First-principles data

Formula  Symmetry  Theory  Remark  Excess enthalpy over a mechanical mixture of P-42m Li₂ZnBr₄ and P-42m Li₂ZnCl₄ [meV atom⁻¹]
ZnLi₂Br₂Cl₂  Cmm2, No. 35  hybrid DFT (HSE06)  doubtful: it includes the strain energy of another functional's geometry  0.541